DFT results

r2SCAN meta-GGA gives W substituting for Si at the (110) twin boundary in MnP-type NiSi (substituting for Si 1.0 Å from the boundary plane, one solute atom per 0.68 nm²) (remark: not checked against measurements) an E_seg vs. substitutional solute in bulk NiSi (E_seg < 0: segregation favored) of -0.60 eV.